Calculated properties

According to DFT-HSE06, Pd_{Si} in zinc-blende GeSi (Δμ_i = 0 for all elements, relative to the elemental phases) (remark: a hybrid suits this metal reservoir poorly; not checked against measurements) has a formation energy at the VBM for charge state +1 of 0.88 eV.

At the r2SCAN+rVV10 with HSE06 band edges level, Pt_{Zn} in ZnTe (zinc telluride) (under the most favourable growth conditions for the dopant, Δμ_Pt = -0.55 eV and Δμ_Zn = -0.7 eV relative to the elemental phases) (remark: not checked against measurements) shows a formation energy at the VBM for charge state 0 of 1.93 eV, a formation energy at the VBM for charge state -1 of 2.99 eV, a formation energy at the VBM for charge state -2 of 4.73 eV and a defect formation energy at mid-gap of 1.83 eV.

According to r2SCAN+rVV10 with HSE06 band edges, Sc_{Bi} in BiSbTe3 in No. 10 (ordered alloy, under the most favorable growth conditions for the defect, Δμ_Sc = -3.61 eV and Δμ_Bi = -0.67 eV relative to the elemental phases) (remark: an unsure finite-size correction; not checked against measurements) has a formation energy at the VBM for charge state +2 of 1.11 eV, a formation energy at the VBM for charge state 0 of 0.13 eV and a defect formation energy at mid-gap of 0.13 eV.

At the r2SCAN with HSE06 band edges level, Ru_{Zr} in ZrSiO4 (zirconium orthosilicate) in No. 141 (under the most favourable growth conditions for the dopant, Δμ_Ru = -1.39 eV and Δμ_Zr = -9.29 eV relative to the elemental phases) (remark: not checked against measurements) shows a formation energy at the VBM for charge state +2 of 0.54 eV, a formation energy at the VBM for charge state +1 of 1.28 eV, a formation energy at the VBM for charge state 0 of 3.07 eV, a formation energy at the VBM for charge state -1 of 6.00 eV, a formation energy at the VBM for charge state -2 of 10.84 eV and a formation energy at the VBM for charge state -3 of 17.15 eV.

According to DFT-HSE06, Sc_{Si} in alpha-quartz silicon dioxide (Δμ_i = 0 for all elements, relative to the elemental phases) (remark: not converged with the cell's size; a hybrid suits this metal reservoir poorly; not checked against measurements) has a formation energy at the VBM for charge state +3 of 0.85 eV and a formation energy at the VBM for charge state +2 of 1.14 eV.

According to r2SCAN with HSE06 band edges, W_{Al} in Al3GaP4 in No. 215 (ordered alloy, under the most favorable growth conditions for the defect, Δμ_W = -0.43 eV and Δμ_Al = -1.08 eV relative to the elemental phases) (remark: the defect may not keep this charge in a larger cell; not checked against measurements) has a formation energy at the VBM for charge state +3 of 1.72 eV.

At the DFT-HSE06 level, Sb_{Te} in CdMg3Te4 in No. 215 (ordered alloy, chemical potentials referenced to the elemental phases) (remark: not checked against measurements) shows a formation energy at the VBM for charge state -1 of 3.40 eV.

According to DFT-HSE06, Rh_{Al} in rhombohedral perovskite lanthanum aluminum oxide (Δμ_i = 0 for all elements, relative to the elemental phases) (remark: a hybrid suits this metal reservoir poorly; not checked against measurements) has a formation energy at the VBM for charge state -2 of 15.48 eV.

At the r2SCAN with HSE06 band edges level, Mn_{Sr} in cubic strontium titanium oxide in No. 221 (under the most favourable growth conditions for the dopant, Δμ_Mn = 0 eV and Δμ_Sr = -2.94 eV relative to the elemental phases) (remark: not checked against measurements) shows a formation energy at the VBM for charge state +2 of -2.45 eV, a formation energy at the VBM for charge state +1 of -1.03 eV, a formation energy at the VBM for charge state 0 of 1.10 eV and a defect formation energy at mid-gap of 0.63 eV.

According to DFT-HSE06, Re_{Zr} in t-zirconium oxide (Δμ_i = 0 for all elements, relative to the elemental phases) (remark: a hybrid suits this metal reservoir poorly; not checked against measurements) has a formation energy at the VBM for charge state +3 of -0.50 eV.

At the r2SCAN with HSE06 band edges level, Ti_{In} in AlInP2 in No. 115 (under the most favourable growth conditions for the dopant, Δμ_Ti = -1.89 eV and Δμ_In = 0 eV relative to the elemental phases) (remark: not checked against measurements) shows a formation energy at the VBM for charge state +1 of 0.83 eV, a formation energy at the VBM for charge state 0 of 1.79 eV, a formation energy at the VBM for charge state -1 of 3.64 eV and a defect formation energy at mid-gap of 1.79 eV.

At the r2SCAN+rVV10 with HSE06 band edges level, Ir_{Al} in Al4Sb3As in No. 215 (ordered alloy, under the most favorable growth conditions for the defect, Δμ_Ir = -1.59 eV and Δμ_Al = -0.48 eV relative to the elemental phases) (remark: a lower state may be missing; not checked against measurements) shows a formation energy at the VBM for charge state +1 of 2.93 eV, a formation energy at the VBM for charge state 0 of 3.45 eV and a defect formation energy at mid-gap of 3.45 eV.

According to r2SCAN with HSE06 band edges, Mn_{Ti} in tetragonal lead titanium oxide (under the most favourable growth conditions for the dopant, Δμ_Mn = -2.02 eV and Δμ_Ti = -5.74 eV relative to the elemental phases) (remark: not checked against measurements) has a formation energy at the VBM for charge state 0 of 0.80 eV, a formation energy at the VBM for charge state -1 of 2.22 eV, a formation energy at the VBM for charge state -2 of 4.01 eV and a defect formation energy at mid-gap of 0.70 eV.

According to r2SCAN with HSE06 band edges, Rh_{Nb} in B-niobia (under the most favourable growth conditions for the dopant, Δμ_Rh = -0.74 eV and Δμ_Nb = -7.36 eV relative to the elemental phases) (remark: not checked against measurements) has a formation energy at the VBM for charge state +2 of -0.17 eV, a formation energy at the VBM for charge state +1 of 0.58 eV, a formation energy at the VBM for charge state 0 of 2.02 eV, a formation energy at the VBM for charge state -1 of 4.03 eV, a formation energy at the VBM for charge state -2 of 6.18 eV and a defect formation energy at mid-gap of 2.00 eV.

At the r2SCAN with HSE06 band edges level, Na on Ga's site in Ga3AlP4 in P-43m (an ordered alloy, in the growth that favours it most, with chemical potentials relative to the elements of -0.71 eV for Na and -0.74 eV for Ga) (remark: not converged with the cell's size; not checked against measurements) shows a formation energy at the VBM for charge state +1 of 3.27 eV.

According to r2SCAN+rVV10 with HSE06 band edges, As_{S} in galena (lead sulphide) (under the most favourable growth conditions for the dopant, Δμ_As = 0 eV and Δμ_S = -1.17 eV relative to the elemental phases) (remark: not checked against measurements) has a formation energy at the VBM for charge state +1 of 1.31 eV, a formation energy at the VBM for charge state -1 of 0.64 eV and a defect formation energy at mid-gap of 0.24 eV.